Computed values

crystal & symmetry & case & method & remark & result \\
\hline
monoclinic ZrO₂ & - & Nb-N pair (Nb(Zr)–N(O)), charge -1, spin 1/2, on the O site with 4 Zr at a mean 2.21 Å, about C1 symmetry, nucleus: Nb with 6 O at 2.03 to 2.28 Å and 1 N at 2.04 Å, part of the defect and with the most spin & PBEsol on HSE06 geometries & transition-metal guests' couplings missed their lab check; the orbital term is left out, and may be large & dipolar ⁹³Nb hyperfine coupling T (A∥ = A_iso + 2T) -77.2 MHz \\
elementary step acac* + CH₃OH* -> Hacac* + CH₃O* on the Rh(100) surface & - & Hacac: acetylacetone (enol), acac: acetylacetonate & harmonic transition-state theory on optB88-vdW//rev-vdW-DF2 & the same calculation in rev-vdW-DF2 missed its lab check on barriers; close to its periodic image, so may depend on the cell's size & base-10 logarithm of the per-site reverse rate constant in s⁻¹ at 300 °C and unit coverages 9.5 \\
α-AlF₃ (112̄0) & - & ligand transfer F* + Hhfac → hfac* + HF, which hands hfac to a top Al atom (originally bonded to 5 F), 1.39 nm² cell & transition-state theory on RPBE//r2SCAN+rVV10 & r2SCAN+rVV10 missed its lab check on barriers & common logarithm of the elementary-step rate constant in s⁻¹ at 150 °C, referenced to the adsorbed state -1.0; common logarithm of the elementary-step rate constant in s⁻¹ at 250 °C, referenced to the adsorbed state 1.9; common logarithm of the elementary-step rate constant in s⁻¹ at 350 °C, referenced to the adsorbed state 3.8 \\
pristine W(110) & - & ordered monolayer of the thiol C6HF5S (R-SH → RS* + ½ H2, R = pentafluorophenyl), 3.54 molecules per nm², 2 per cell & r2SCAN+rVV10 on rev-vdW-DF2 geometries & not checked against measurements; a packing with broken molecules is lower, so the layer may not last & ΔE_rxn per molecule (vs uncoated surface + gas, negative if favourable) -2.88 eV \\
Al7BN8 & Cm & interstitial Ru, an ordered alloy, in the growth that favours it most, with chemical potentials relative to the elements of 0 eV for Ru & r2SCAN with HSE06 band edges & a lower state may be missing; not checked against measurements & E_form at the VBM (q = +2) 0.48 eV; E_form at the VBM (q = +1) 2.65 eV; E_form at the VBM (q = 0) 4.79 eV; E_form at the VBM (q = -1) 8.32 eV; E_form at the VBM (q = -2) 12.96 eV; midgap formation energy 4.79 eV \\
bixbyite Y₂O₃(111) fluorinated with 3.1 bridging F per nm² & - & recoil ejection of O from the surface, kick along the outward normal to the O atom, which has 3 O-Y bonds to the surface and lies 0.55 Å below the highest atom, 1.94 nm² cell at 0 K & DFT (r2SCAN) & - & average O-Y bond length to the surface before the kick 2.21 angstrom; initial Bader charge of the O recoil atom -1.45 e; avg. Bader charge (bonded Y neighbors, pre-kick) 2.22 e \\
α-cristobalite SiO2(101) with 4.9 single silanols per nm² & - & band of the symmetric Si-C stretch of CH3 bonded to Si (mixed with the symmetric Si-O stretch of O bonded to two Si; motion of the slab's own bonds; one mode per cell) at the reacting site after the step O-H* + SiMe3Cl → O-SiMe2Cl* + CH4, 1.6 nm² cell & DFT (PBEsol) & not checked against measurements; the product may have lower forms; less sure, as it couples to atoms that were held & IR band intensity per simulation cell (electric field along the surface normal) 6.8 km/mol \\
Mo impurity at the Σ7 (321)[1̄11] symmetric tilt grain boundary of face-centered cubic Ir & - & one solute atom per 0.83 nm² & DFT (r2SCAN) & not checked against measurements & E(solute at its most stable site on either fracture surface) − E(solute on a substitutional site in bulk Ir) -0.25 eV \\
orthorhombic Sb₂S₃ & - & Y-on-Sb substitution (Y(Sb)), on the 4c site with 5 S neighbours at a mean 2.70 Å & r2SCAN+rVV10 with HSE06 band edges & unreliable, as a larger cell changes the relaxation energy greatly & E_rel (h⁺ capture at q = -2) 0.46 eV; average vibrational quantum for hole capture by a center of charge -2 15 meV \\
the reaction WOF4* → WF4* + O* on Si-terminated tetragonal WSi2(112) precovered with 6.4 Cl per nm² & - & 1.24 nm² cell & harmonic transition-state theory on rev-vdW-DF2 & this method missed its lab check on clean surfaces' barriers; the surface itself rearranges; the layer has a lower arrangement that the search missed; the saddle has no imaginary mode on a rigid slab; may include a further rebuilding of the surface; may be too fast, as any rise to the separated fragments isn't counted & log10 k_fwd (s⁻¹) at 200 °C -7.9; log10 k_fwd (s⁻¹) at 300 °C -4.5; log10 k_fwd (s⁻¹) at 400 °C -2.2 \\
4H-SiC & P63mc & As on Si's site next to Cl on C's site, 4H polytype, charge 0, Cs symmetry & HSE06 at r2SCAN's lattice & - & average distance between the defect Cl atom and 2 neighboring Si atoms 2.189 angstrom \\
IrAl & Pm3̄m & Ni-on-Al substitution (Ni(Al)) & DFT (r2SCAN) & - & net Bader charge of nickel 0.29 e; local magnetic moment on Ni 0.76 μ_B; V_rel -2.1 Å^3; d_min(Ni-Ir) 2.61 angstrom; d_min(Ni-Al) 2.95 angstrom \\